compound & space group & case & theory & min. optical phonon freq. at Γ (imag. as negative) [1/cm] \\
\hline
monoclinic YNbO4 & P21 & - & DFT (PBEsol) & 113.8 \\
trigonal ordered Cd0.5Hg0.5Te & P3m1 & ε_biax = +1.5% in the (0001) plane & PET-MAD-S 1.6+D3(BJ) (machine-learned potential) & 24.66 \\